Simulation summary

Compound & System & Functional & Remark & Result \\
\hline
bare Mo(110) & reaction C5H15N2Si* → CH3* + C4H12N2Si* at a full inhibitor layer of tris(dimethylamino)(methyl)silane (bound by SiMe(NMe2)3 → SiC5H15N2* + C2H6N*; 1.3 per nm²), 1.54 nm² cell & rev-vdW-DF2//r2SCAN+rVV10 & r2SCAN+rVV10 missed its lab check on layers' densities and losses; a higher saddle may lie on the way & activation barrier 0.82 eV \\
non-crystalline RuO$_2$ skin on Ru(0001) carrying 3.8 OH groups per nm² (native oxide of ruthenium, modelled) & reaction C3H9OSi* + H* → C3H10OSi at a full inhibitor layer of (dimethylamino)trimethylsilane (bound by SiMe3(NMe2) + H* → SiC3H9* + C2H7N; 2.5 per nm²), 1.57 nm² cell & r2SCAN+rVV10 & this method missed its lab check on layers' densities and losses; its electronic state is in doubt; one patch of a glass that a learned potential made & activation barrier 0.75 eV; ΔE$_r$ (products adsorbed on the surface) 0.34 eV; energy cost of desorbing the volatile by-product 1.73 eV \\
model SiOCH: methylated a-SiO$_2$, 2.8 Si-CH$_3$ nm⁻², 1.4 OH nm⁻² & reaction O-H* + Co(iPr-amd)2 → O-Co(iPr-amd)* + HiPr-amd (Co(iPr-amd)2 = bis(N,N'-diisopropylacetamidinato)cobalt), 1.45 nm² cell & ωB97M-V//r2SCAN+rVV10 & r2SCAN+rVV10 missed its lab check on barriers; one patch of a glass that a learned potential made; the slab may have a lower form & activation energy from the adsorbed state 0.17 eV; apparent activation energy relative to the separated reactants -1.01 eV \\
θ-TaN(0001), with a full layer of NH in the places of the next N & reaction N-H* + Ru(EtCp)2 → N-Ru(EtCp)* + EtCpH (Ru(EtCp)2 = bis(ethylcyclopentadienyl)ruthenium), 0.89 nm² cell & r2SCAN+rVV10 & this method missed its lab check on barriers; a structure isn't fully relaxed; crowded by its periodic images & activation energy from the adsorbed state 3.48 eV; apparent activation energy relative to the separated reactants 2.43 eV \\
bare TiN(100) surface & reaction LaCp3 → La(C5H5)2* + C5H5* (LaCp3 = tris(cyclopentadienyl)lanthanum) at a full inhibitor layer of aniline (bound by aniline → C6H6N* + ½ H2; 4.5 per nm²), 1.78 nm² cell & optB88-vdW//r2SCAN+rVV10 & not checked against measurements; a surface atom is drawn up, over an unknown barrier; from a constrained structure, not a true saddle; its electronic state is in doubt & activation energy from the adsorbed state 7.97 eV \\
hydroxylated m-HfO$_2$($\bar{1}$11) (2.3 terminal OH/nm², 2.3 bridging OH/nm²) & reaction O-H* + RuO4 → O-RuO3(OH)*, 1.31 nm² cell & HSE06-D3(BJ)//r2SCAN+rVV10 & r2SCAN+rVV10 missed its lab check on barriers; a lower path may exist; the adsorbed and transition states count from slightly different forms of the surface; the reference surface relaxed to a lower form; the surface rearranged as it relaxed & activation energy from the adsorbed state 1.21 eV \\
Cl-capped silicon (100)-(2×1) surface, one Cl on each atom of the dimers & reaction Cl* + Si3H8 → SiH3* + SiH2(SiH3)Cl, 1.18 nm² cell & optB88-vdW//r2SCAN+rVV10 & r2SCAN+rVV10 missed its lab check on barriers; a higher saddle may lie on the way; a lower path may exist; other bonds change too; the saddle covers only part of the step & activation energy from the adsorbed state 1.60 eV; apparent activation energy relative to the separated reactants 1.13 eV \\
hydroxylated monoclinic ZrO2(-111), with 4.5 bridging OH per nm², carrying the product of O-H* + MoCp2H2 → O-MoH2(C5H5)* + CpH & reaction MoH2(C5H5)* + H2 → MoH3* + CpH, 1.33 nm² cell & rev-vdW-DF2//r2SCAN+rVV10 & not checked against measurements; the saddle covers only part of the step & activation energy from the adsorbed state 0.55 eV; apparent activation energy relative to the separated reactants 0.43 eV; greatest barrier out of a local minimum on the reaction path 0.62 eV \\
bare C54-phase TiSi$_2$(001) & reaction C6H9* + H2O → hexyne + OH* at a full inhibitor layer of 3-hexyne (bound by hexyne → C6H9* + H*; 2.6 per nm²), 1.57 nm² cell & rev-vdW-DF2//r2SCAN+rVV10 & r2SCAN+rVV10 missed its lab check on layers' densities and losses; the slab has a lower form & activation energy from the adsorbed state 0.29 eV; apparent activation energy relative to the separated reactants 0.07 eV; greatest barrier out of a local minimum on the reaction path 0.73 eV; reaction energy to the adsorbed products, relative to the separated reactants -0.63 eV; overall energy change of reaction from isolated reactants to isolated products 0.95 eV; energy of the separated products relative to the separated reactants, with surface annealing 0.67 eV \\
tungsten (110) surface with an ordered (2×1) oxygen adlayer in three-fold hollows at half-monolayer coverage & reaction [C4H9S]* + MoCl5 → Cl* + [C4H9S]MoCl4 at a full inhibitor layer of butanethiol (bound by BuSH → C4H9S* + ½ H2; 5.3 per nm²), 1.70 nm² cell & rev-vdW-DF2//r2SCAN+rVV10 & not checked against measurements; a higher saddle may lie on the way; an inhibitor lifts off the surface, over an unknown barrier; from a constrained structure, not a true saddle; the adsorbed precursor is ionized, so this holds only at about one per cell & activation energy from the adsorbed state 1.70 eV \\
wurtzite CoO(0001) with 5.7 bridging OH per nm² (a model of cobalt's native oxide), carrying the product of Ru(dmbd)(CO)3 → Ru(dmbd)(CO)2* + CO & reaction Ru(dmbd)(CO)2* + H2 → Ru(dmbd)(CO)2(H2) (which leaves the surface), 1.40 nm² cell & HSE06-D3(BJ)//r2SCAN+rVV10 & not checked against measurements & activation energy from the adsorbed state 1.20 eV; apparent activation energy relative to the separated reactants 1.07 eV \\
H-capped germanium (100)-(2×1) surface, one H on each atom of the dimers & reaction PH2(tBu) → PH(tBu)* + H* (PH2(tBu) = (tert-butyl)phosphine), 1.28 nm² cell & rev-vdW-DF2//r2SCAN+rVV10 & r2SCAN+rVV10 missed its lab check on barriers & activation energy from the adsorbed state 0.93 eV; apparent activation energy relative to the separated reactants 0.62 eV \\
non-crystalline Si$_3$N$_4$ with areal densities of 4.3 F and 4.3 NH per square nanometre & reaction N-H* + Hf(OtBu)4 → N-Hf(OtBu)3* + tBuOH (Hf(OtBu)4 = tetrakis(tert-butoxo)hafnium), 1.16 nm² cell & rev-vdW-DF2//r2SCAN+rVV10 & r2SCAN+rVV10 missed its lab check on barriers; crowded by its periodic images; its edge-sharing tetrahedra may be unusually reactive; one patch of a glass that a learned potential made; the slab has a lower form & activation energy from the adsorbed state 0.75 eV; apparent activation energy relative to the separated reactants -0.34 eV \\
bare (0001) face of ruthenium & reaction CH3O3S* + H2O → MeSO3H + OH* at a full inhibitor layer of methanesulfonic acid (bound by MeSO3H → CH3SO3* + ½ H2; 5.7 per nm²), 1.57 nm² cell & RPBE//r2SCAN+rVV10 & r2SCAN+rVV10 missed its lab check on layers' densities and losses; the reference surface relaxed to a lower form; the top comes before the co-reactant splits & activation energy from the adsorbed state 4.48 eV; apparent activation energy relative to the separated reactants 4.17 eV \\
AlN(0001), with NH2 on three in four of the top Al atoms and NH3 on the rest, carrying the product of N-H* + Ru(EtCp)(NC4H4) → N-Ru(EtCp)* + pyrrole & reaction Ru(EtCp)* + H2 → RuH* + EtCpH, 1.00 nm² cell & r2SCAN+rVV10 & not checked against measurements; a higher saddle may lie on the way; the polar slab has an unscreened field; the precursor's own reaction is doubtful & activation energy from the adsorbed state 1.15 eV; apparent activation energy relative to the separated reactants 1.07 eV \\
amorphous MoO3 with 4.1 OH per nm² (a model of molybdenum's native oxide), carrying the product of O-H* + Ru(dmpd)2 → O-Ru(dmpd)* + Hdmpd & reaction Ru(dmpd)* + H2 → RuH(dmpd)* + H* (with that H on an atom that held the fragment), 1.46 nm² cell & rev-vdW-DF2//r2SCAN+rVV10 & not checked against measurements; from a constrained structure, not a true saddle; one patch of a glass that a learned potential made; the precursor's own reaction is doubtful & activation energy from the adsorbed state 1.01 eV; apparent activation energy relative to the separated reactants 0.88 eV \\
bare Cu(111) & reaction RuO4 → RuO4* (between the inhibitors) at a full inhibitor layer of thiophene (bound by thiophene → C4H3S* + ½ H2; 4.7 per nm²), 1.48 nm² cell & optB88-vdW//r2SCAN+rVV10 & not checked against measurements; the adsorbed precursor is ionized, so this holds only at about one per cell; the inhibitors move aside, over an unknown barrier; the top may be a constrained point on the way into the layer & activation energy from the adsorbed state 0.55 eV \\
Cu2O(100) with 5.6 bridging OH per nm² (a model of copper's native oxide), carrying the product of O-H* + MoO2(acac)2 → O-MoO2(acac)* + Hacac & reaction MoO2(acac)* + H2 → MoHO2* + Hacac, 1.43 nm² cell & optB88-vdW//r2SCAN+rVV10 & not checked against measurements; the precursor's own reaction is doubtful & activation energy from the adsorbed state 1.24 eV; apparent activation energy relative to the separated reactants 1.12 eV; reaction energy to the adsorbed products, relative to the separated reactants 0.67 eV; overall energy change of reaction from isolated reactants to isolated products 1.58 eV; energy cost of desorbing the volatile by-product 0.92 eV \\
amorphous Ta$_2$O$_5$ with 4.7 OH per nm² after the reaction O-H* + MoO$_2$(acac)2 → O-MoO$_2$(acac)* + Hacac & reaction MoO2(acac)* + H2 → MoHO(OH)(acac)*, 1.27 nm² cell & HSE06-D3(BJ)//r2SCAN+rVV10 & not checked against measurements; one patch of a glass that a learned potential made; the precursor's own reaction is doubtful; the reference surface relaxed to a lower form; the slab has a lower form & activation energy from the adsorbed state 1.74 eV; apparent activation energy relative to the separated reactants 1.60 eV; reaction energy to the adsorbed products, relative to the separated reactants 0.74 eV \\
amorphous TiO2 with 4.1 OH per nm², carrying the product of O-H* + MoO2(acac)2 → O-MoO2(acac)* + Hacac & reaction MoO2(acac)* + H2 → MoHO2* + Hacac, 1.46 nm² cell & HSE06-D3(BJ)//r2SCAN+rVV10 & not checked against measurements; a higher saddle may lie on the way; one patch of a glass that a learned potential made; the precursor's own reaction is doubtful & activation energy from the adsorbed state 1.55 eV; apparent activation energy relative to the separated reactants 1.40 eV \\
amorphous Al$_2$O$_3$ surface with an OH density of 7.2 nm⁻² and chemisorbed O-Ru(EtCp)* formed when Ru(EtCp)(NC4H4) reacts at O-H* and releases pyrrole & reaction Ru(EtCp)* + H2 → RuH* + EtCpH, 1.11 nm² cell & rev-vdW-DF2//r2SCAN+rVV10 & not checked against measurements; from a constrained structure, not a true saddle; one patch of a glass that a learned potential made; the precursor's own reaction is doubtful; the reference surface relaxed to a lower form; the slab has a lower form & activation energy from the adsorbed state 0.88 eV; apparent activation energy relative to the separated reactants 0.69 eV \\
bare (111) face of platinum & reaction HfCp(NMe2)3 → C11H22HfN3* + H* (by C-H scission; HfCp(NMe2)3 = (cyclopentadienyl)tris(dimethylamido)hafnium), 1.07 nm² cell & RPBE//r2SCAN+rVV10 & r2SCAN+rVV10 missed its lab check on barriers; its electronic state is in doubt & activation energy from the adsorbed state 1.03 eV; apparent activation energy relative to the separated reactants 1.93 eV \\
bare NiAl(110) & reaction Hf(MeCp)2Me(OMe) → C14H19HfO* + H* (by C-H scission; Hf(MeCp)2Me(OMe) = methoxo(methyl)bis(methylcyclopentadienyl)hafnium), 0.92 nm² cell & rev-vdW-DF2//r2SCAN+rVV10 & r2SCAN+rVV10 missed its lab check on barriers & activation energy from the adsorbed state 1.05 eV; apparent activation energy relative to the separated reactants 0.00 eV \\
MoO$_2$Br$_2$-reacted amorphous WO$_3$ (4.1 OH/nm², tungsten native-oxide model), i.e. after O-H* + MoO$_2$Br$_2$ → O-MoO$_2$Br* + HBr & reaction MoO2Br* + H2 → MoHOBr(OH)*, 1.46 nm² cell & rev-vdW-DF2//r2SCAN+rVV10 & not checked against measurements; one patch of a glass that a learned potential made & activation energy from the adsorbed state 1.48 eV; apparent activation energy relative to the separated reactants 1.37 eV; reaction energy to the adsorbed products, relative to the separated reactants 0.33 eV \\